DFT results

* PrTiGe [P4/nmm, tetragonal], +0.8% equibiaxial strain in (100): PBEsol+DMFT largest lasting magnetic moment of any d shell in the paramagnetic regime 0.348 μB, maximum instantaneous local moment of a d shell 1.653 μB, quasiparticle mass enhancement 1.208
* CoPd$_{2}$PtS$_{6}$ [R$\bar{3}$, rhombohedral], constrained to the CoPd$_{2}$PtSe$_{6}$ lattice: PBEsol+DMFT largest lasting magnetic moment of any d shell in the paramagnetic regime 0.705 μB, maximum instantaneous local moment of a d shell 1.582 μB, quasiparticle mass enhancement 1.405
* Fe$_{2}$Co$_{3}$MnNi$_{2}$ [Cmmm, orthorhombic]: PBEsol+DMFT (remark: not the ground state) largest lasting magnetic moment of any d shell in the paramagnetic regime 2.108 μB, maximum instantaneous local moment of a d shell 2.794 μB
* CuZrF$_{6}$ (copper(II) hexafluorozirconate) [I4/m, tetragonal]: PBEsol+DMFT largest lasting magnetic moment of any d shell in the paramagnetic regime 0.966 μB, maximum instantaneous local moment of a d shell 0.986 μB
* FePdNi [Cmcm]: PBEsol+DMFT largest lasting magnetic moment of any d shell in the paramagnetic regime 2.574 μB, maximum instantaneous local moment of a d shell 2.791 μB
* cubic perovskite strontium ferrate(IV) [Pm$\bar{3}$m, cubic], -1% equibiaxial strain in (111): PBEsol+DMFT largest lasting magnetic moment of any d shell in the paramagnetic regime 3.689 μB, maximum instantaneous local moment of a d shell 3.859 μB
* Ti$_{5}$Co$_{7}$ [P$\bar{3}$m1, trigonal]: PBEsol+DMFT largest lasting magnetic moment of any d shell in the paramagnetic regime 0.350 μB, maximum instantaneous local moment of a d shell 1.644 μB, quasiparticle mass enhancement 1.381
* FePd$_{3}$ [I4/mmm, tetragonal]: PBEsol+DMFT largest lasting magnetic moment of any d shell in the paramagnetic regime 2.969 μB, maximum instantaneous local moment of a d shell 3.079 μB
* Mn2AgSnS4 [I-42m]: PBEsol+DMFT largest lasting magnetic moment of any d shell in the paramagnetic regime 4.211 μB, maximum instantaneous local moment of a d shell 4.283 μB
* MnGa$_{2}$Al$_{6}$ [P$\bar{6}$2m, hexagonal], P$\bar{6}$2m ordering, 67% unlike pairs: PBEsol+DMFT (remark: not the ground state) largest lasting magnetic moment of any d shell in the paramagnetic regime 0.829 μB, maximum instantaneous local moment of a d shell 2.200 μB, quasiparticle mass enhancement 1.407
* W$_{2}$V$_{2}$S$_{5}$Te$_{3}$ [P3m1, trigonal], constrained to the W$_{2}$Mo$_{2}$S$_{5}$Te$_{3}$ lattice: PBEsol+DMFT largest lasting magnetic moment of any d shell in the paramagnetic regime 0.675 μB, maximum instantaneous local moment of a d shell 1.928 μB, quasiparticle mass enhancement 1.602
* double perovskite Ba$_{2}$LuRuO$_{6}$, initial space group P$\bar{1}$: PBEsol+DMFT (remark: not the ground state) largest lasting magnetic moment of any d shell in the paramagnetic regime 2.346 μB, maximum instantaneous local moment of a d shell 2.664 μB
* Hf$_{3}$Co$_{8}$Cu [R3m, rhombohedral]: PBEsol+DMFT largest lasting magnetic moment of any d shell in the paramagnetic regime 0.409 μB, maximum instantaneous local moment of a d shell 1.499 μB, quasiparticle mass enhancement 1.592
* ReNb2WSe8 [P-6m2]: PBEsol+DMFT largest lasting magnetic moment of any d shell in the paramagnetic regime 0.250 μB, maximum instantaneous local moment of a d shell 1.712 μB, quasiparticle mass enhancement 1.110
* Co$_{4}$AgRu$_{5}$ [P4/mmm, tetragonal]: PBEsol+DMFT largest lasting magnetic moment of any d shell in the paramagnetic regime 0.462 μB, maximum instantaneous local moment of a d shell 1.589 μB, quasiparticle mass enhancement 1.577
* TaRh5 [Cmmm]: PBEsol+DMFT largest lasting magnetic moment of any d shell in the paramagnetic regime 0.099 μB, maximum instantaneous local moment of a d shell 1.283 μB, quasiparticle mass enhancement 1.173
* C$_{6}$H$_{10}$Cl$_{4}$N$_{4}$Ni [P$\bar{1}$, triclinic]: PBEsol+DMFT largest lasting magnetic moment of any d shell in the paramagnetic regime 1.827 μB, maximum instantaneous local moment of a d shell 1.873 μB
* CoPt$_{2}$AgAl$_{4}$ [Pmmm, orthorhombic]: PBEsol+DMFT largest lasting magnetic moment of any d shell in the paramagnetic regime 0.434 μB, maximum instantaneous local moment of a d shell 1.375 μB, quasiparticle mass enhancement 1.470
* HfMn$_{4}$Zn [F$\bar{4}$3m, cubic]: PBEsol+DMFT largest lasting magnetic moment of any d shell in the paramagnetic regime 0.739 μB, maximum instantaneous local moment of a d shell 2.165 μB, quasiparticle mass enhancement 1.875
* Ba$_{2}$PtFeZn$_{6}$ [Fm$\bar{3}$m, cubic]: PBEsol+DMFT largest lasting magnetic moment of any d shell in the paramagnetic regime 0.254 μB, maximum instantaneous local moment of a d shell 1.666 μB, quasiparticle mass enhancement 1.125
* VNiAs [Pnma, orthorhombic], +3% [100] uniaxial strain: PBEsol+DMFT largest lasting magnetic moment of any d shell in the paramagnetic regime 0.300 μB, maximum instantaneous local moment of a d shell 1.936 μB, quasiparticle mass enhancement 1.365
* Ta$_{2}$MoPd$_{9}$ [P4/mmm, tetragonal], (001) in-plane biaxial strain of +3.6%, no out-of-plane cell relaxation: PBEsol+DMFT largest lasting magnetic moment of any d shell in the paramagnetic regime 3.417 μB, maximum instantaneous local moment of a d shell 3.642 μB
* r-TiAl$_{2}$, +0.75% equibiaxial strain in (001): PBEsol+DMFT largest lasting magnetic moment of any d shell in the paramagnetic regime 0.090 μB, maximum instantaneous local moment of a d shell 1.650 μB, quasiparticle mass enhancement 1.149
* beta-chromium heminitride [P$\bar{3}$1m, trigonal], external pressure of 16 GPa: PBEsol+DMFT largest lasting magnetic moment of any d shell in the paramagnetic regime 0.408 μB, maximum instantaneous local moment of a d shell 2.019 μB, quasiparticle mass enhancement 1.493